Relaxed structures from a DFT study of K on Sn's site in Zn2SnO4 (P4122)

They can include metastable forms and reference structures, such as a clean host or a free molecule. Learned potentials proposed many of the starting structures, and made any amorphous part.

A periodic cell (KO64Sn15Zn32, charge -2, net moment 1 μB), relaxed in HSE06 with forces of up to 0.26 eV/Å left:
112
Lattice="6.133 6.133 -8.6148 6.133 -6.133 -8.6148 -6.133 6.133 -8.6148" pbc="T T T"
Zn 4.77 6.138 -23.716
O 6.042 4.547 -23.603
O 4.54 3.22 -21.641
O 4.552 6.07 -21.596
O 7.713 3.198 -21.451
Zn 6.12 4.758 -21.538
O 2.944 4.557 -19.482
O 6.215 4.58 -19.457
Sn 7.559 3.07 -19.393
O 6.179 1.587 -19.347
O 9.036 1.59 -19.304
O 2.949 7.719 -19.294
Zn 4.591 4.558 -18.286
O 1.36 3.019 -17.367
O 7.694 0.113 -17.281
K 3.123 1.239 -17.26
O 7.756 2.964 -17.336
O 1.564 6.205 -17.288
O 1.584 9.02 -17.337
O 10.651 0.08 -17.165
Zn 0.09 1.391 -17.221
Zn 6.146 1.534 -17.194
Sn 9.207 1.46 -17.241
O 4.57 6.218 -17.179
Sn 3.061 7.549 -17.235
O 4.817 3.059 -17.094
Zn 1.536 4.535 -16.201
Zn 1.5 10.698 -16.18
Zn 7.659 4.585 -16.136
O 9.35 1.595 -15.173
O 3.188 7.736 -15.181
O -0.06 1.576 -15.087
O 6.105 1.597 -15.093
Sn -1.426 3.067 -15.087
Sn 4.672 3.075 -15.097
Zn -1.388 6.131 -15.085
Zn 4.756 6.146 -15.078
O -0.087 7.713 -15.132
Sn -1.459 9.207 -15.072
O 3.174 -1.572 -14.988
O 9.319 -1.579 -14.991
O 6.035 -1.538 -15.04
O -0.078 4.573 -15.022
O 3.18 4.569 -14.987
O 6.061 4.589 -14.99
Zn 4.74 0.099 -14.934
O 3.345 1.568 -14.855
Zn 1.612 1.565 -14.008
Zn 7.719 1.563 -13.994
Zn 1.546 7.689 -14.007
O 4.514 -2.924 -13.047
O -1.579 3.206 -13.023
O 4.574 3.267 -12.994
O -1.561 6.051 -12.994
O 4.533 6.097 -12.999
O 7.669 -2.861 -12.877
Sn 3.053 -1.437 -12.922
Zn 6.145 -1.408 -12.912
Sn 9.191 -1.434 -12.922
O 1.566 -0.074 -12.857
O 4.579 -0.11 -12.884
O 7.717 -0.054 -12.872
Zn 0.012 4.747 -12.946
Sn 3.07 4.713 -12.924
Zn 6.119 4.75 -12.934
O 1.568 6.075 -12.87
O 1.593 3.225 -12.824
O 7.769 3.185 -12.824
Zn -1.546 1.556 -11.862
Zn 4.595 1.595 -11.88
Zn -1.616 7.697 -11.857
Zn 4.553 7.707 -11.866
O -3.348 7.693 -11.027
O 2.928 -1.594 -10.863
O 6.205 -1.564 -10.854
O -3.158 4.521 -10.871
O 0.104 4.549 -10.855
O 6.187 4.515 -10.905
O 2.945 4.567 -10.858
O 6.139 -4.539 -10.772
Sn 7.58 -3.095 -10.755
Zn 1.389 0.007 -10.771
Zn 7.51 -0.017 -10.772
Sn 1.48 3.074 -10.775
Sn 7.583 3.07 -10.776
Zn 1.363 6.153 -10.756
O 0.087 1.594 -10.722
O 2.947 1.592 -10.679
O 6.214 1.573 -10.73
Zn -1.52 4.427 -9.785
Zn 4.61 -1.569 -9.707
Zn 4.646 4.626 -9.692
O -4.921 5.942 -8.801
O 1.573 0.086 -8.666
O 1.59 2.95 -8.711
O 4.556 0.081 -8.575
Zn 0.004 1.396 -8.61
Zn 6.133 1.389 -8.628
Sn 3.065 1.451 -8.621
O 4.522 -3.186 -8.517
O -1.585 2.895 -8.535
O 4.549 2.94 -8.521
O -1.177 5.9 -8.487
Zn 1.547 4.621 -7.542
O 3.191 1.594 -6.559
O -0.079 1.61 -6.511
Sn -1.462 3.096 -6.485
O 3.205 -1.587 -6.381
Zn 1.542 1.575 -5.334
Sn 3.066 -1.431 -4.321
O 1.552 -0.11 -4.32
Zn 1.367 0.041 -2.151

A periodic cell (KO64Sn15Zn32, charge -3), relaxed in HSE06 with forces of up to 0.13 eV/Å left:
112
Lattice="6.133 6.133 -8.6148 6.133 -6.133 -8.6148 -6.133 6.133 -8.6148" pbc="T T T"
Zn 4.761 6.144 -23.71
O 6.034 4.55 -23.601
O 4.54 3.217 -21.64
O 4.553 6.07 -21.589
Zn 6.121 4.755 -21.535
O 7.704 3.201 -21.445
O 2.942 4.555 -19.472
O 6.209 4.582 -19.454
O 6.189 1.581 -19.381
Sn 7.554 3.074 -19.382
O 9.038 1.597 -19.301
O 2.945 7.713 -19.291
Zn 4.591 4.545 -18.275
O 1.296 3.057 -17.372
O 7.741 0.098 -17.302
O 7.754 2.966 -17.337
O 1.565 6.211 -17.284
O 1.576 9.018 -17.33
O 10.657 0.098 -17.163
K 3.065 1.291 -17.232
Zn 0.079 1.385 -17.227
Zn 6.052 1.384 -17.239
Sn 9.199 1.473 -17.232
O 4.566 6.211 -17.181
Sn 3.066 7.557 -17.233
O 4.836 3.056 -17.093
Zn 1.541 4.545 -16.189
Zn 1.511 10.703 -16.173
Zn 7.654 4.569 -16.138
O 9.359 1.596 -15.163
O 3.186 7.713 -15.174
Zn 4.742 0.033 -15.097
O -0.057 1.581 -15.084
O 6.125 1.586 -15.077
Sn 4.698 3.039 -15.095
Sn -1.422 3.073 -15.084
Zn -1.395 6.135 -15.079
Zn 4.749 6.121 -15.082
O -0.089 7.717 -15.128
Sn -1.467 9.212 -15.075
O 9.313 -1.574 -14.988
O -0.078 4.582 -15.011
O 3.19 4.554 -14.991
O 6.066 4.581 -14.982
O 6.081 -1.621 -14.947
O 3.354 1.562 -14.83
Zn 1.622 1.559 -14.01
Zn 7.718 1.561 -13.992
Zn 1.547 7.693 -14
O 4.494 -2.951 -13.03
O -1.572 3.201 -13.021
O 4.584 3.262 -12.988
O -1.564 6.055 -12.993
O 4.532 6.087 -12.994
O 7.679 -2.872 -12.863
Sn 3.059 -1.439 -12.928
Zn 6.143 -1.384 -12.919
Sn 9.191 -1.439 -12.916
O 1.563 -0.078 -12.857
O 4.575 -0.111 -12.921
O 7.732 -0.046 -12.856
Sn -3.061 4.694 -12.922
Sn 3.071 4.695 -12.931
Zn 6.121 4.749 -12.931
Zn 0.01 4.755 -12.93
O 1.578 6.071 -12.876
O 1.591 3.216 -12.826
O 7.77 3.182 -12.821
Zn -1.548 1.561 -11.851
Zn 4.593 1.576 -11.906
Zn 4.546 7.694 -11.857
Zn -1.623 7.693 -11.84
O -3.355 7.695 -11.019
O 2.926 -1.583 -10.863
O 6.198 -1.552 -10.868
O -3.16 4.517 -10.866
O 6.184 4.512 -10.903
O 0.097 4.55 -10.864
O 2.951 4.56 -10.86
O 6.14 -4.547 -10.773
Sn 7.567 -3.093 -10.756
Zn 1.394 0.002 -10.771
Zn 7.515 -0.012 -10.768
Sn 1.466 3.08 -10.776
Sn 7.585 3.074 -10.769
Zn 1.371 6.143 -10.755
O 0.088 1.584 -10.722
O 2.942 1.593 -10.678
O 6.21 1.575 -10.733
Zn 4.61 -1.564 -9.712
Zn -1.513 4.569 -9.677
Zn 4.647 4.641 -9.69
O -4.942 5.931 -8.796
O 1.574 0.084 -8.662
O 1.585 2.948 -8.712
O 4.557 0.084 -8.573
Zn -0.002 1.394 -8.608
Zn 6.133 1.394 -8.627
Sn 3.066 1.455 -8.617
O 4.512 -3.167 -8.514
O -1.577 2.885 -8.521
O 4.547 2.947 -8.524
O -1.192 5.931 -8.439
Zn 1.486 4.641 -7.545
O 3.19 1.592 -6.558
O -0.079 1.575 -6.503
Sn -1.454 3.074 -6.466
O 3.205 -1.584 -6.372
O -2.975 4.517 -6.369
Zn 1.539 1.575 -5.329
O 1.557 -0.112 -4.314
Zn 1.39 0.033 -2.138

A periodic cell (KO64Sn15Zn32, charge -2, net moment 1 μB), relaxed in HSE06 with forces of up to 0.13 eV/Å left:
112
Lattice="6.133 6.133 -8.6148 6.133 -6.133 -8.6148 -6.133 6.133 -8.6148" pbc="T T T"
Zn 4.763 6.151 -23.711
O 4.539 3.221 -21.644
O 4.561 6.072 -21.599
Zn 6.119 4.746 -21.524
O 7.708 3.204 -21.445
O 2.953 4.569 -19.478
O 6.193 1.573 -19.382
Sn 7.56 3.065 -19.381
O 6.211 4.573 -19.448
O 9.049 1.593 -19.296
O 2.941 7.735 -19.286
Zn 4.598 4.531 -18.268
O 1.313 3.054 -17.376
O 7.747 0.083 -17.303
O 7.744 2.949 -17.336
O 1.562 6.215 -17.289
O 1.583 9.022 -17.32
O 10.703 0.118 -17.188
K 3.011 1.239 -17.206
Zn 6.041 1.385 -17.25
Sn 9.19 1.463 -17.23
O 4.569 6.202 -17.182
Sn 3.073 7.547 -17.232
O 4.776 3.016 -17.101
Zn 1.542 4.553 -16.185
Zn 7.655 4.563 -16.146
Zn 1.519 10.542 -16.061
O 9.364 1.587 -15.166
O 3.183 7.717 -15.174
Zn 4.764 0.038 -15.086
O -0.045 1.584 -15.125
O 6.125 1.591 -15.083
Sn 4.684 3.037 -15.102
Sn -1.425 3.071 -15.076
Zn -1.394 6.138 -15.084
Zn 4.754 6.115 -15.081
O -0.087 7.726 -15.132
Sn -1.481 9.206 -15.076
O 9.32 -1.566 -14.993
O -0.079 4.581 -15.011
O 3.189 4.556 -14.989
O 6.06 4.568 -14.998
O -0.104 10.68 -15.001
O 6.079 -1.62 -14.947
O 3.349 1.558 -14.828
Zn 1.618 1.564 -13.997
Zn 7.713 1.569 -13.99
Zn 1.547 7.686 -13.99
O 4.5 -2.95 -13.03
O -1.58 3.193 -13.02
O 4.601 3.27 -12.979
O -1.566 6.057 -12.997
O 4.551 6.079 -12.981
O 7.689 -2.873 -12.859
Sn 3.065 -1.437 -12.917
Zn 6.148 -1.389 -12.918
Sn 9.193 -1.428 -12.922
O 1.56 -0.085 -12.863
O 4.582 -0.115 -12.919
O 7.733 -0.038 -12.855
Sn -3.053 4.689 -12.93
Sn 3.077 4.694 -12.935
Zn 6.121 4.727 -12.94
Zn 0.013 4.758 -12.93
O 1.582 6.066 -12.872
O 1.593 3.218 -12.823
O 7.749 3.205 -12.809
Zn 4.592 1.573 -11.908
Zn 4.549 7.695 -11.857
Zn -1.549 1.553 -11.847
Zn -1.614 7.695 -11.844
O -3.345 7.697 -10.995
O 2.928 -1.587 -10.859
O 6.204 -1.548 -10.863
O 0.093 4.544 -10.866
O -3.173 4.56 -10.866
O 2.945 4.554 -10.865
O 6.164 -4.539 -10.759
Sn 7.598 -3.06 -10.758
Zn 1.391 -0.003 -10.77
Zn 7.51 0.009 -10.776
Sn 1.461 3.068 -10.776
Sn 7.595 3.101 -10.758
O 6.229 4.595 -10.808
Zn 1.367 6.137 -10.754
O 0.084 1.576 -10.723
O 2.944 1.591 -10.684
O 6.213 1.609 -10.729
Zn 4.605 -1.551 -9.716
Zn -1.499 4.564 -9.674
Zn 4.583 4.621 -9.696
O -4.942 5.888 -8.754
Zn 6.124 -4.61 -8.655
O 1.575 0.08 -8.664
O 1.584 2.943 -8.715
O 4.558 0.086 -8.575
Zn -0.001 1.387 -8.613
Zn 6.127 1.391 -8.629
Sn 3.062 1.454 -8.626
O 4.509 -3.17 -8.516
O -1.584 2.884 -8.518
O 4.541 2.951 -8.525
O -1.215 5.939 -8.437
Zn 1.484 4.628 -7.546
O 3.185 1.591 -6.564
O -0.082 1.57 -6.508
Sn -1.452 3.07 -6.465
O 3.205 -1.594 -6.375
O -2.977 4.517 -6.366
Zn 1.539 1.591 -5.359
O 1.553 -0.113 -4.353
Zn 1.4 0.092 -2.3

A periodic cell (KO64Sn15Zn32, charge +3), relaxed in HSE06 with forces of up to 0.18 eV/Å left:
112
Lattice="6.133 6.133 -8.6148 6.133 -6.133 -8.6148 -6.133 6.133 -8.6148" pbc="T T T"
Zn 4.729 6.134 -23.748
O 4.495 3.232 -21.65
O 4.554 6.105 -21.659
Zn 6.094 4.759 -21.547
O 7.708 3.188 -21.447
O 2.931 4.59 -19.553
O 6.21 4.584 -19.485
Sn 7.544 3.069 -19.376
O 6.154 1.582 -19.347
O 9.026 1.586 -19.269
O 2.93 7.722 -19.328
Zn 4.589 4.799 -18.487
Zn 5.916 1.173 -17.385
O 7.636 2.948 -17.333
O 1.597 6.218 -17.295
Sn 3.106 7.579 -17.278
O 1.609 9.026 -17.344
O 10.629 0.098 -17.196
Sn 9.058 1.444 -17.2
O 4.234 3.199 -17.159
O 4.573 6.218 -17.179
O 2.82 3.147 -17.073
O 2.508 1.916 -16.563
Zn 1.601 4.987 -15.846
Zn 1.436 9.555 -15.451
O -0.063 1.599 -15.317
Zn 4.834 -0.063 -15.175
O 5.985 1.608 -15.233
O 9.302 1.602 -15.175
O 2.972 1.811 -15.233
O 3.123 7.737 -15.172
Sn -1.471 3.086 -15.108
Sn 4.721 3.121 -15.069
O 6.071 4.574 -15.059
Zn 4.766 6.144 -15.051
Zn -1.392 6.153 -15.083
O 0.054 7.839 -15.125
Sn -1.503 9.203 -15.081
O -0.068 4.574 -15.028
O -0.095 10.675 -15.035
O 3.264 4.644 -14.891
Zn 7.63 1.587 -14.033
Zn 1.351 1.572 -13.906
Zn 1.578 7.578 -13.81
O 4.544 -0.061 -13.085
O -1.562 3.188 -13.059
O 4.565 -2.937 -12.975
Sn 9.175 -1.375 -13.013
O 4.572 3.175 -13.031
Sn -3.038 4.683 -12.958
Zn 6.158 4.743 -12.956
O -1.554 6.064 -13.01
O 7.702 -2.9 -12.945
Sn 3.069 -1.44 -12.913
Zn 6.123 -1.394 -12.948
O 1.556 -0.082 -12.907
O 7.661 -0.043 -12.913
O 7.699 3.231 -12.854
Zn -0.013 4.714 -12.894
O 4.603 6.062 -12.891
O 1.604 3.198 -12.822
Sn 3.127 4.674 -12.836
O 1.588 5.983 -12.818
Zn 4.587 1.519 -11.873
Zn -1.551 1.569 -11.863
Zn -1.633 7.691 -11.842
Zn 4.535 7.704 -11.808
Sn 7.692 -3.096 -10.946
O 2.931 -1.581 -10.873
O -3.186 4.571 -10.885
O 6.294 -1.646 -10.761
Zn 1.409 0.004 -10.784
Zn 7.518 0.006 -10.805
O 6.22 1.594 -10.755
Sn 1.452 3.041 -10.763
Sn 7.592 3.092 -10.796
O 0.097 4.533 -10.84
O 2.962 4.503 -10.821
Zn 1.374 6.112 -10.753
O -3.318 7.658 -10.806
O 0.077 1.556 -10.744
O 2.949 1.559 -10.706
O 6.313 4.676 -10.736
O 6.261 -4.525 -10.59
Zn 4.589 -1.534 -9.718
Zn -1.471 4.546 -9.677
Zn 4.61 4.575 -9.68
Zn 5.838 -4.608 -8.731
O 1.592 0.075 -8.686
Sn 3.095 1.426 -8.653
Zn 6.125 1.391 -8.684
O 1.597 2.892 -8.714
O 1.505 6.175 -8.682
O 4.602 0.073 -8.566
Zn 0.022 1.39 -8.618
O 4.463 -3.165 -8.545
O -1.566 2.895 -8.505
O 4.573 2.918 -8.531
O -1.581 6.021 -8.473
K -4.047 5.649 -8.365
Zn 1.571 -1.539 -7.57
Zn 1.516 4.543 -7.577
O 3.239 1.554 -6.584
O -0.095 1.545 -6.514
O 3.217 -1.577 -6.399
Sn -1.441 3.036 -6.441
O -0.058 4.5 -6.389
O 3.186 4.574 -6.435
O -3.027 4.392 -6.326
Zn 1.568 1.569 -5.482
O 1.582 -0.091 -4.418
Zn 1.443 0.118 -2.472

A periodic cell (KO64Sn15Zn32, charge +2, net moment 1 μB), relaxed in DD-RSH-CAM:
112
Lattice="6.133 6.133 -8.6148 6.133 -6.133 -8.6148 -6.133 6.133 -8.6148" pbc="T T T"
Zn 4.701 6.104 -23.74
O 4.515 3.214 -21.679
O 4.533 6.005 -21.657
O 7.72 3.212 -21.457
Zn 6.108 4.697 -21.55
Zn 4.542 7.564 -20.574
O 2.949 4.535 -19.522
O 6.234 4.584 -19.463
Sn 7.594 3.097 -19.423
O 6.185 1.626 -19.298
O 9.049 1.608 -19.292
O 2.999 7.763 -19.281
Zn 4.605 4.547 -18.302
O 7.822 3.042 -17.362
O 7.62 0.207 -17.265
Sn 9.216 1.472 -17.254
O 1.398 3.072 -17.282
O 1.568 6.211 -17.302
O 1.601 9.005 -17.345
O 10.665 0.088 -17.197
Zn 6.282 1.8 -17.166
O 4.568 6.196 -17.175
Sn 3.066 7.519 -17.217
O 4.698 2.983 -17.09
Zn 1.517 10.524 -16.056
Zn 1.544 4.716 -16.047
O 3.205 0.747 -15.561
O 9.32 1.612 -15.202
O 3.212 7.708 -15.175
O -0.134 1.563 -15.14
O 6.044 1.671 -15.11
Sn -1.462 3.075 -15.099
Sn 4.73 3.23 -15.14
Zn -1.401 6.147 -15.092
O -0.087 7.716 -15.142
Sn -1.471 9.189 -15.1
O 2.986 1.881 -15.01
O -0.1 4.561 -15.007
O 3.206 4.611 -14.958
O 6.106 4.658 -15.011
Zn 4.763 6.203 -15.039
O -0.118 10.668 -15.021
Zn 5.085 0.065 -14.77
Zn 7.737 1.576 -13.968
Zn 1.545 7.689 -14.005
Zn 1.261 1.589 -13.811
O 4.557 3.243 -13.069
O 4.568 -2.902 -13.031
Sn 9.161 -1.464 -12.972
O -1.596 3.178 -13.029
O -1.572 6.039 -12.984
O 4.58 6.075 -12.95
O 7.685 -2.917 -12.864
Sn 3.053 -1.443 -12.945
O 1.551 -0.08 -12.861
O 4.562 -0.089 -12.911
O 7.674 -0.098 -12.895
Sn 3.09 4.732 -12.905
Zn 6.146 4.744 -12.917
Zn 0.022 4.786 -12.946
O 1.589 6.074 -12.857
Zn 6.121 -1.51 -12.806
O 7.726 3.211 -12.823
O 1.594 3.253 -12.809
Zn -1.595 7.728 -11.908
Zn 4.6 1.603 -11.842
O 2.948 -1.582 -10.908
O -3.112 4.449 -10.912
O 2.96 4.576 -10.866
O -3.268 7.665 -10.85
Sn 7.685 -3.122 -10.799
O 6.279 -1.641 -10.772
Zn 1.39 0.018 -10.78
Zn 7.518 -0.035 -10.774
Sn 1.515 3.106 -10.773
Sn 7.596 3.067 -10.773
O 0.107 4.561 -10.831
O 6.289 4.596 -10.796
Zn 1.355 6.191 -10.759
O 6.222 -4.527 -10.681
O 2.925 1.602 -10.699
O 6.248 1.578 -10.746
O 0.001 1.726 -10.744
Zn -1.448 3.551 -10.323
Zn 4.598 -1.554 -9.706
Zn 4.62 4.593 -9.703
K -2.07 6.219 -9.248
O 1.578 0.129 -8.718
O 1.614 2.953 -8.743
O -4.75 5.96 -8.719
Zn 6.135 -4.758 -8.62
O 4.553 0.092 -8.594
Zn 0.006 1.373 -8.597
Zn 6.13 1.396 -8.634
Sn 3.082 1.464 -8.643
O 4.57 -3.205 -8.524
O -1.598 2.858 -8.526
O 4.555 2.933 -8.539
Zn 1.56 4.62 -7.602
Zn 1.588 -1.461 -7.547
O 3.203 1.583 -6.596
O -0.075 1.621 -6.522
Sn -1.456 3.073 -6.474
O -0.115 4.58 -6.524
O 3.22 -1.58 -6.378
O -2.96 4.448 -6.354
O 3.181 4.541 -6.403
Zn 1.563 1.557 -5.411
Sn 3.069 -1.447 -4.345
O 1.584 -0.099 -4.311
Zn -1.538 1.577 -3.213
Zn 1.406 0.099 -2.287

A periodic cell (KO64Sn15Zn32, charge +1), relaxed in DD-RSH-CAM with forces of up to 0.11 eV/Å left:
112
Lattice="6.133 6.133 -8.6148 6.133 -6.133 -8.6148 -6.133 6.133 -8.6148" pbc="T T T"
Zn 4.703 6.11 -23.744
O 4.526 3.216 -21.682
O 4.528 6.004 -21.649
O 7.717 3.204 -21.46
Zn 6.102 4.7 -21.547
Zn 4.542 7.568 -20.569
O 2.959 4.563 -19.509
O 6.237 4.582 -19.462
Sn 7.594 3.094 -19.426
O 6.19 1.622 -19.306
O 9.045 1.603 -19.299
Sn 1.55 3.035 -19.277
O 3.003 7.775 -19.279
Zn 4.598 4.535 -18.304
O 7.827 3.038 -17.368
O 7.641 0.202 -17.266
Sn 9.243 1.472 -17.262
O 1.436 2.976 -17.308
O 1.56 6.201 -17.311
O 1.601 9.005 -17.342
O 10.7 0.108 -17.192
Zn 0.097 1.507 -17.202
Zn 6.31 1.78 -17.157
O 4.575 6.191 -17.177
Sn 3.059 7.501 -17.22
O 4.745 2.971 -17.102
Zn 1.516 4.531 -16.197
Zn 1.512 10.534 -16.063
O 3.21 0.714 -15.477
O 9.316 1.616 -15.204
Sn 4.722 3.226 -15.155
O 3.213 7.697 -15.18
O -0.153 1.566 -15.1
O 6.05 1.669 -15.105
Sn -1.47 3.085 -15.089
Zn -1.386 6.139 -15.096
O -0.091 7.722 -15.143
Sn -1.472 9.198 -15.102
O 2.995 1.872 -14.983
O -0.1 4.556 -15.011
O 3.203 4.594 -14.981
O 6.105 4.648 -15.018
Zn 4.76 6.192 -15.044
O -0.117 10.672 -15.018
Zn 5.106 0.061 -14.756
Zn 7.747 1.577 -13.966
Zn 1.546 7.677 -14.017
Zn 1.259 1.589 -13.807
O 4.556 3.234 -13.074
O 4.558 -2.909 -13.041
O -1.604 3.183 -13.017
Zn 0.026 4.781 -12.963
O -1.565 6.039 -12.994
O 4.573 6.068 -12.964
Sn 9.155 -1.471 -12.949
Sn 3.05 -1.449 -12.949
O 1.551 -0.083 -12.86
O 4.559 -0.096 -12.909
O 7.674 -0.091 -12.901
Sn 3.084 4.724 -12.933
Zn 6.142 4.733 -12.924
O 1.588 6.072 -12.857
O 7.689 -2.905 -12.823
Zn 6.129 -1.542 -12.79
O 1.593 3.249 -12.804
O 7.73 3.211 -12.82
Zn -1.602 7.726 -11.916
Zn 4.602 1.599 -11.843
O 2.944 -1.584 -10.912
O -3.112 4.461 -10.903
O 2.963 4.574 -10.88
O -3.283 7.665 -10.926
O 6.254 -1.6 -10.799
Zn 1.396 0.014 -10.778
Zn 7.506 -0.029 -10.78
Sn 1.516 3.106 -10.771
Sn 7.6 3.078 -10.768
O 0.112 4.561 -10.831
O 6.284 4.596 -10.805
Zn 1.359 6.191 -10.765
O 6.198 -4.521 -10.717
O 2.928 1.604 -10.694
O 6.245 1.593 -10.744
O 0.012 1.717 -10.744
Zn -1.454 3.589 -10.3
Zn 4.618 -1.555 -9.706
Zn 4.626 4.621 -9.701
K -2.162 6.334 -9.226
O 1.581 0.131 -8.716
O 1.614 2.956 -8.741
O -4.768 5.955 -8.727
O 4.551 0.1 -8.588
Zn 0.005 1.371 -8.597
Zn 6.136 1.388 -8.631
Sn 3.083 1.471 -8.636
O 4.527 -3.176 -8.509
O -1.598 2.844 -8.528
O 4.549 2.944 -8.54
Zn 1.568 4.621 -7.596
Zn 1.587 -1.466 -7.55
O 3.2 1.593 -6.588
O -0.074 1.62 -6.516
Sn -1.46 3.068 -6.481
O -0.114 4.573 -6.533
O 3.208 -1.574 -6.372
O -2.971 4.427 -6.355
O 3.179 4.542 -6.393
Zn 1.56 1.586 -5.367
Sn 3.07 -1.437 -4.336
O 1.574 -0.11 -4.332
Zn -1.532 1.572 -3.219
Zn 1.37 0.136 -2.312

A periodic cell (KO64Sn15Zn32, net moment 1 μB), relaxed in DD-RSH-CAM:
112
Lattice="6.133 6.133 -8.6148 6.133 -6.133 -8.6148 -6.133 6.133 -8.6148" pbc="T T T"
Zn 4.708 6.107 -23.747
O 4.531 3.22 -21.681
Zn 6.102 4.704 -21.559
O 4.525 6.01 -21.642
O 7.713 3.202 -21.459
Zn 4.544 7.587 -20.566
O 2.947 4.562 -19.511
O 6.234 4.581 -19.464
Sn 7.599 3.096 -19.425
O 6.196 1.623 -19.308
O 9.048 1.606 -19.307
Sn 1.528 3.007 -19.283
O 2.999 7.754 -19.288
Zn 4.587 4.534 -18.314
O 7.818 3.039 -17.368
O 1.593 8.984 -17.362
O 7.651 0.209 -17.266
Sn 9.264 1.482 -17.273
O 1.438 2.994 -17.315
O 1.56 6.195 -17.31
O 10.678 0.093 -17.177
Zn 6.308 1.768 -17.168
O 4.57 6.191 -17.186
Sn 3.053 7.504 -17.228
Zn 0.286 1.364 -17.125
O 4.747 2.975 -17.104
Zn 1.516 4.534 -16.202
Zn 1.492 10.679 -16.196
O 3.194 0.708 -15.33
O 9.32 1.617 -15.207
Sn 4.719 3.228 -15.158
O 3.213 7.691 -15.19
O -0.15 1.568 -15.082
O 6.048 1.669 -15.111
Sn -1.464 3.087 -15.107
Zn -1.39 6.142 -15.094
Zn 4.75 6.197 -15.052
O -0.092 7.713 -15.143
Sn -1.458 9.199 -15.102
O -0.097 4.561 -15.013
O 3.203 4.605 -14.982
O 6.105 4.652 -15.02
O -0.111 10.674 -15.019
O 2.996 1.903 -14.927
Zn 5.116 0.055 -14.75
Zn 7.756 1.571 -13.973
Zn 1.549 7.687 -14.029
Zn 1.255 1.593 -13.789
O 4.545 3.23 -13.085
O 4.554 -2.909 -13.049
Sn 3.042 -1.451 -12.972
O -1.593 3.193 -13.028
Zn 0.023 4.782 -12.964
O -1.562 6.037 -12.993
O 4.561 6.075 -12.979
Sn 9.154 -1.475 -12.949
O 1.548 -0.081 -12.851
O 4.557 -0.1 -12.905
O 7.671 -0.098 -12.915
Sn 3.083 4.726 -12.932
Zn 6.141 4.752 -12.923
O 1.587 6.075 -12.863
O 7.682 -2.897 -12.837
Zn 6.124 -1.547 -12.792
O 7.75 3.194 -12.834
O 1.584 3.259 -12.799
Zn -1.605 7.722 -11.91
Zn 4.605 1.603 -11.846
O -3.279 7.683 -10.957
O 2.943 -1.579 -10.925
O -3.118 4.441 -10.911
O 6.214 4.507 -10.897
O 2.962 4.581 -10.881
O 6.25 -1.605 -10.808
Zn 1.398 0.013 -10.778
Zn 7.51 -0.045 -10.78
O 6.242 1.56 -10.755
Sn 1.52 3.112 -10.766
Sn 7.586 3.056 -10.783
O 0.117 4.566 -10.826
Zn 1.368 6.195 -10.764
O 6.19 -4.527 -10.737
O 2.931 1.608 -10.69
O 0.029 1.71 -10.746
Zn -1.463 3.655 -10.268
Zn 4.622 -1.563 -9.708
Zn 4.658 4.633 -9.698
K -2.279 6.433 -9.131
O -4.699 5.975 -8.799
O 1.584 0.132 -8.713
O 1.615 2.958 -8.737
O 4.55 0.1 -8.59
Zn 0.002 1.369 -8.599
Zn 6.14 1.39 -8.635
Sn 3.086 1.473 -8.629
O 4.511 -3.154 -8.509
O -1.59 2.837 -8.536
O 4.553 2.941 -8.539
Zn 1.576 4.63 -7.596
Zn 1.594 -1.471 -7.549
O 3.198 1.596 -6.582
O -0.074 1.62 -6.517
Sn -1.468 3.067 -6.487
O -0.114 4.569 -6.545
O 3.209 -1.565 -6.37
O -2.977 4.413 -6.369
O 3.18 4.536 -6.393
Zn 1.555 1.57 -5.335
Sn 3.062 -1.43 -4.333
O 1.57 -0.111 -4.291
Zn -1.52 1.574 -3.223
Zn 1.347 0.065 -2.149
